Task: estimate the PET-OMAD-S (machine-learned potential) result for MgScInS4 in Imma.
Answer: K_0 72 GPa

Task: estimate the DFT (PBEsol) result for InSc₃O₆ in P-3m1.
Answer: softest optical mode frequency at q = 0 (negative if unstable) 80.08 cm⁻¹, mean clamped-ion dielectric constant 4.679, Tr(κ_L)/3 at 300 K 4.843 W/m-K, lattice thermal conductivity perpendicular to the c axis at 300 K 5.012 W/m-K, phonon thermal conductivity along the c-axis at 300 K 4.504 W/m-K and orientation-averaged phonon thermal conductivity at 300 K for isotopically pure material 4.845 W/m-K

Q: What does TASK give for CdNa₂Br₄ in Cmmm?
A: The effective mass of electrons is 0.60 m0.

Q: What does HSE12s give for SnAu₂Sb in R-3m (+0.75% (11-20) biaxial strain)?
A: The density of states within about 0.2 eV of the Fermi energy is 0.391 states/eV per atom, the Fermi-surface average of v_F is 11.04 10⁵ m/s, the E_strained − E_unstrained is 0.542 meV atom⁻¹ and the mean in-plane stress σ_∥ (positive = tensile) is 0.440 GPa.